tetragonal BaZn2In2 [I4/mmm] | DFT-r2SCAN | ε′(633 nm) -1.8 | ε″(633 nm) 22
orthorhombic Zr2PdN [Cmcm] | DFT-r2SCAN | ε′(633 nm) -0.51 | ε″(633 nm) 22
monoclinic La5NbN6 [C2/m] | DFT-r2SCAN | ε′(633 nm) 5.8 | ε″(633 nm) 3.1
monoclinic La2IrCu [P2_1/m] | DFT-r2SCAN | ε′(633 nm) 0.96 | ε″(633 nm) 16